At the VASP (PBE) level, the Au overlayer formed on −2%-strained Pd(100) at T = 350 K and F = 0.5 ML s⁻¹ shows an energy barrier for adatom migration on a terrace of 0.552 eV, a barrier for diffusion down a step of 0.488 eV, a base-10 logarithm of the areal density of islands in cm⁻² of 12.59, a bare area fraction of the seed at θ = 1 ML of 4.29 % and a fraction of atoms exchanged into the seed layer of 0.0 %.

According to r2SCAN, the (111) surface of ZrCuSi2 [P4/nmm] has an E_ad (intact NH3, r2SCAN) of -1.23 eV.